compound; symmetry; case; functional; result
BaSrY₂S₅ (barium strontium yttrium sulfide); P4/mmm, no. 123; -; r2SCAN meta-GGA; "theoretical density 3.62 g cm⁻³; formation energy with respect to competing phases 230 meV per atom; energy of cohesion 5.24 eV per atom"
CoAu₂Mo₂Te₅ (cobalt gold molybdenum telluride); P2₁/m, no. 11; -; r2SCAN+rVV10; "theoretical density 9.24 g cm⁻³; formation energy with respect to competing phases 73 meV per atom; energy of cohesion 3.85 eV per atom; total DOS at the Fermi energy 0.13 per eV per atom"
VTlH; P21/m; no spin; r2SCAN meta-GGA; "theoretical density 10.29 g cm⁻³; energy of cohesion 2.69 eV per atom; total DOS at the Fermi energy 0.521 per eV per atom"
Na₄CdO₃ (sodium cadmium oxide); Imm2, no. 44; -; r2SCAN+rVV10; "theoretical density 3.54 g cm⁻³; formation energy with respect to competing phases 21 meV per atom; energy of cohesion 3.17 eV per atom"
intermetallic ScCo₂Sn; I4/mmm, no. 139; -; r2SCAN meta-GGA; "theoretical density 7.87 g cm⁻³; formation energy with respect to competing phases 76 meV per atom; energy of cohesion 4.47 eV per atom; total DOS at the Fermi energy 0.25 per eV per atom"
LiPN₂; I4̄2d, no. 122; -; r2SCAN meta-GGA; "theoretical density 2.95 g cm⁻³; formation energy with respect to competing phases -212 meV per atom; energy of cohesion 4.60 eV per atom"
intermetallic NbFe₂Rh₃; P4mm, no. 99; -; r2SCAN meta-GGA; "theoretical density 10.41 g cm⁻³; formation energy with respect to competing phases 44 meV per atom; energy of cohesion 5.69 eV per atom; total DOS at the Fermi energy 0.65 per eV per atom"
Hf₆CrMn₃Ga₂N₂; Imma, no. 74; -; r2SCAN meta-GGA; "theoretical density 11.23 g cm⁻³; formation energy with respect to competing phases 13 meV per atom; energy of cohesion 5.57 eV per atom; total DOS at the Fermi energy 0.48 per eV per atom"
PtWSe3; P-1; -; r2SCAN+rVV10; "theoretical density 9.44 g cm⁻³; formation energy with respect to competing phases 106 meV per atom; energy of cohesion 4.94 eV per atom; total DOS at the Fermi energy 0.03 per eV per atom"
YScO₂(O₂); P1̄, no. 2; -; r2SCAN meta-GGA; "theoretical density 4.67 g cm⁻³; formation energy with respect to competing phases 76 meV per atom; energy of cohesion 6.40 eV per atom"
MgAgGa3Sb4; P-43m; -; r2SCAN+rVV10; "theoretical density 5.44 g cm⁻³; formation energy with respect to competing phases 154 meV per atom; energy of cohesion 2.88 eV per atom; total DOS at the Fermi energy 0.04 per eV per atom"
WRe2Fe8Be4Si; P4/mmm; -; r2SCAN meta-GGA; "theoretical density 9.81 g cm⁻³; formation energy with respect to competing phases 257 meV per atom; energy of cohesion 4.98 eV per atom; total DOS at the Fermi energy 0.59 per eV per atom"
Mn3CoGa2; Cmmm; -; r2SCAN meta-GGA; "theoretical density 7.37 g cm⁻³; energy of cohesion 3.60 eV per atom; total DOS at the Fermi energy 0.325 per eV per atom"
Ba₃RuP₃ (barium ruthenium phosphide); P1, no. 1; -; r2SCAN meta-GGA; "theoretical density 5.17 g cm⁻³; formation energy with respect to competing phases 73 meV per atom; energy of cohesion 4.35 eV per atom; total DOS at the Fermi energy 0.21 per eV per atom"
BaLa₂Ga₂As₄ (barium lanthanum gallium arsenide); P2₁/c, no. 14; -; r2SCAN meta-GGA; "theoretical density 5.66 g cm⁻³; energy of cohesion 4.24 eV per atom"
HfTaN₃ (hafnium tantalum nitride); Pnma, no. 62; -; r2SCANh; "theoretical density 12.79 g cm⁻³; formation energy with respect to competing phases 96 meV per atom"